Within r2SCAN+rVV10, V4SiTe8 (F-43m) is found to have a nearest neighbours (Si–Te) of 2.60 Å and a nearest neighbours (V–Te) of 2.67 Å.